Calculations on CsNa2P (Fm-3m) with PBEsol+D3 yield a calculated Eg (direct) of 1.051 eV.

With MACE-MPA-0 (machine-learned potential), we obtain for BaAl2HfO6 (I-42m) an enthalpy of formation of -3.03 eV/atom.

Calculations on In6WO12 (R-3) (ε_[0001] = +1.2%, uniaxial) with r²SCAN yield a mean transverse normal strain of -0.393 %.

Calculations on AgCdAlTe3 (Cm) with GGA-PBEsol yield an enthalpy of formation of -0.31 eV/atom.

With GGA-PBEsol, we obtain for Hf5In2Sn (I4/mmm) a V/N of 20.9 Å^3/atom.

Calculations on chalcopyrite CdGeAs2 (I-42d) with MS1 yield a V/N of 25.5 Å^3/atom.

With GGA-PBEsol, we obtain for TiMnCo4 (F-43m) a magnetic moment of 1.29 μ_B/atom.

With PET-MAD-S 1.6 (machine-learned potential), we obtain for Ge13C3 (R3m) a V/N of 18.5 Å^3/atom.

Calculations on CrPt6Pb (P4/mmm) with OFR2 yield an electronic DOS in a window of about ±0.2 eV centered on the Fermi energy of 1.046 states/eV per atom, a spin polarization near the Fermi level of 51.42 % and a max. atomic spin moment ms of 2.894 Bohr magnetons.

Calculations on CF4 phase II (under 6 GPa pressure) with HSE06+BSE yield an exciton binding energy (lowest direct state) of 3.393 eV, an excitation energy of the lowest-lying bright excitonic state of 10.30 eV and a n_BSE(589 nm) of 1.416.

With r²SCAN+D3(BJ), we obtain for Ti3Br2Cl4 (P3m1) a V/N of 20.6 Å^3/atom.

With GGA-PBEsol, we obtain for SnSi3O8 (C2) a V/N of 15.6 Å^3/atom.